Crystal	Symmetry	Case	Method	Remark	Result
3C-SiC	F-43m	carbon-site germanium (Ge_C), charge state q = 0	HSE06 (partly with r2SCAN force constants) + T-matrix	not checked against measurements	lowest phonon scattering resonance frequency (sharp or broad) from phase-shift analysis 5.3 THz
a-SiO₂ with 2.1 OSi(CH3)3 and 2.1 OH per nm²	-	recoil ejection of Si(OH)2 from the surface, single trajectory, 17.43 eV kick to the whole Si(OH)₂ group along the outward normal (2 Si-O surface bonds, Si 4.83 Å below the topmost atom), 1.45 nm² cell at 0 K, fragment taken as the kicked atoms with the ligands they carried, less any lost on the way	r2SCAN molecular dynamics	may be off, as the trajectory didn't conserve energy well; a learned potential made the glass	perpendicular kinetic energy of the ejecting fragment, t = 86.69 fs 1.44 eV; perpendicular kinetic energy of the ejecting fragment, t = 110.51 fs 1.08 eV; perpendicular kinetic energy of the ejecting fragment, t = 138.64 fs 0.83 eV; perpendicular kinetic energy of the ejecting fragment, t = 182.37 fs 0.47 eV; perpendicular kinetic energy of the ejecting fragment, t = 226.12 fs 0.32 eV; perpendicular kinetic energy of the ejecting fragment, t = 284.26 fs 0.21 eV
initially bare ZrN(100), after adsorbing 2.4 Br per nm²	-	reaction 1/2 Br2(g) → Br(surface), 0.84 nm² cell	rev-vdW-DF2//r2SCAN+rVV10	not checked against measurements	average ΔE of reaction over the coverage range from zero to the present coverage -2.73 eV; ΔEr averaged over the coverage interval starting at 1.2 nm⁻² and ending at this coverage -2.63 eV
zinc-blende Si₀.₅Ge₀.₅	-	silicon-site cadmium (Cd_Si), an ordered alloy, charge -1, spin 1/2, about Cs symmetry, nucleus: Si with 4 Ge at 2.40 Å, 5.95 Å from the atom with the most spin, mean of 2 alike	DD-PBE0 on HSE06 geometries	sensitive to the k-mesh; the isotropic part lacks core polarization	Si-29 contact hyperfine constant -7.41 MHz; silicon-29 dipolar hyperfine coupling constant (A∥ − A_iso)/2 -2.16 MHz
monoclinic-phase HfO₂(-111) without adsorbates	-	one impact of a neutral 50 eV Ar atom, incident at 75° from the normal, on a line that passes 0.52 Å from O at the top and 1.84 Å from Hf 0.9 Å below the top, slab at 0 K, depths below the host's highest atom, negative above it	r2SCAN molecular dynamics	one trajectory, not a mean	E_kin of the projectile at 25.9 fs 50.08 eV; E_kin of the projectile at 30.1 fs 50.07 eV; E_kin of the projectile at 46.9 fs 48.46 eV; E_kin of the projectile at 57.9 fs 28.26 eV; E_kin of the projectile at 61.3 fs 22.65 eV; E_kin of the projectile at 86.9 fs 21.05 eV
overall deposition reaction Rh(CH₂CHCH₂)(CO)₂(g) + 7/2 O₃(g) → Rh(s) + 5 CO₂(g) + 5/2 H₂O(g)	-	-	r2SCAN+rVV10//rev-vdW-DF2	this method missed its lab check, putting depositions too far uphill	reaction energy (electronic) -29.39 eV; ΔG at 200 °C with each gas at 1 bar -30.85 eV; ΔG at 300 °C with each gas at 1 bar -31.20 eV; ΔG at 400 °C with each gas at 1 bar -31.54 eV
interstitial oxygen close to the interface of a-HfO₂ on 1L WS₂	-	0.1 Å into the monolayer WS2 from interface 1, bonded to 1 S at charge 0, bonded to 1 H + 1 Hf at charge -2, Fermi level at the VBM of monolayer WS2, against O2 molecules	HISS	one site in one model; not checked against measurements	E_form(q = 0) -0.52 eV; E_form(q = -1) 1.53 eV
lone Ti adatom at a square-microfaceted A step on Co(0001)	-	-	r2SCAN+rVV10	this method missed its lab check on barriers	upper-terrace diffusion barrier (hopping) 0.125 eV; migration barrier along the step bottom, by hopping 0.113 eV; step-down diffusion barrier via the hopping mechanism, relative to the upper-edge site 0.825 eV; Ehrlich–Schwoebel barrier for hopping (step-descent saddle energy minus terrace saddle energy) 1.117 eV; exchange barrier for interlayer transport down the step, measured from the upper-edge site 0.386 eV; Ehrlich-Schwoebel (ES) barrier, exchange mechanism, as descent saddle minus terrace saddle 0.678 eV
amorphous gallium zinc oxide with an atomic Ga:Zn ratio of 1:5	-	Zn atom (bonded to 4 O at 1.94 to 2.01 Å) (the higher in coupling of 2 such), quenched, defect-free, sample ID 5	HSE06 on r2SCAN geometries	such values missed their lab check; a learned potential made the glass	C_Q(⁶⁷Zn) 16.9 MHz
Ga₂O₃ in the amorphous phase	-	Ga atom (bonded to 4 O; 3.06 Å from the defect) at interstitial H (charge +1; as a hydroxyl; nearest metals Ga at 2.4 Å, Ga at 2.5 Å, Ga at 3.0 Å, Ga at 3.1 Å and Ga at 3.2 Å)	LAK on r2SCAN geometries	such values missed their lab check; a learned potential made the glass	⁷¹Ga quadrupolar coupling constant C_Q -15.0 MHz
surface reaction CH₃CH₂OH_ads → CH₃CH₂O_ads + H_ads on Ir(111) with 2.9 × 10¹⁴ cm⁻² of preadsorbed CH₂CHCH₂	-	slab cell with a surface area of 1.03 nm²	harmonic transition-state theory on RPBE//rev-vdW-DF2	any barrier to entering the layer is left out	log10 of the reactive sticking coefficient at 300 °C, neglecting site blocking by the layer -16.7
zircon-type HfSiO₄	-	hafnium-site yttrium next to interstitial hydrogen (Y_Hf–Hᵢ), charge -1, spin 1/2, about C1 symmetry, nucleus: O with 1 Si at 1.64 Å and 2 Hf at 2.12 to 2.28 Å, 2.02 Å from the atom with the most spin	r2SCAN on HSE06 geometries	this charge is never the stable one	CQ(¹⁷O) -2.55 MHz; Voronoi spin population of the atom 0.077 electrons
β-Si3N4(0001) with 6.0 NH2 and 6.0 NH per nm², then modified (NH2 replaced by Cl: 0.7 per nm²)	-	recoil ejection of SiCl from the surface, SiCl launched as a whole with 37.37 eV along the outward normal, its Si having 3 bonds to surface N and lying 2.30 Å below the outermost atom, 1.50 nm² surface cell, T = 0 K, single trajectory	r2SCAN molecular dynamics	-	net potential-energy increase ΔEp after 39.71 fs 14.74 eV; net potential-energy increase ΔEp after 46.35 fs 16.32 eV; net potential-energy increase ΔEp after 54.13 fs 17.59 eV; net potential-energy increase ΔEp after 96.87 fs 17.84 eV
adsorbed CNH₂ on Al-terminated Ni₂Al₃(10-11)	-	-	optB88-vdW//rev-vdW-DF2	the same calculation in rev-vdW-DF2 missed its lab check	formation energy taking CH₄(g), NH₃(g) and H₂(g) as reference states 0.93 eV
a single Hf adatom on θ-TaN(0001), with a full layer of NH in the places of the next N	-	-	transition-state theory on RPBE	the same calculation in r2SCAN+rVV10 missed its lab check on barriers; it has partly or wholly broken a bond of the surface; an idealized termination; the prefactor is assumed, and may be tenfold off	surface-diffusion hop rate per path, lowest-barrier direction, 25 °C 1.2e-15 s⁻¹; surface-diffusion hop rate per path, lowest-barrier direction, 100 °C 5.7e-10 s⁻¹; surface-diffusion hop rate per path, lowest-barrier direction, 250 °C 0.0018 s⁻¹; surface-diffusion hop rate per path, lowest-barrier direction, 400 °C 7.5 s⁻¹
cubic SrTiO₃	-	strontium-site cobalt (Co_Sr)	DD-RSH-CAM	not converged with the cell's size; less sure for a partly filled d or f shell; a charge may not be stable; this method missed its lab check	ε(+3/+2) − Ev 0.29 eV; Ec − ε(+3/+2) 3.98 eV